With r2SCAN ΔSCF on r2SCAN+rVV10 geometries, we obtain for an N atom (bonded to 2 C and W, and to Ti of the surface) of intact adsorbed W(NtBu)2(NMe2)2 on clean (001)-oriented C54 TiSi2 surface (surface coverage 0.64 nm⁻²) (remark: its lab check passed, but had no case like this; the thin slab distorts; the surface is metastable, as it has a lower form; partly dissociated, with a bond stretched by over 18%; a bond of the surface opens) a N 1s core-level binding energy (CLBE, Fermi-level reference, aligned to one measured peak) of 397.95 eV.

Calculations on an N atom (bonded to 5 Ta of the surface) of reacted NO (split into N (on Ta) and O (on Ta)) on bare Ta(110) surface (surface coverage 0.81 nm⁻²) with r2SCAN ΔSCF on r2SCAN+rVV10 geometries (remark: other products may be lower) yield a N 1s core-level binding energy (CLBE, Fermi-level reference, aligned to one measured peak) of 397.10 eV.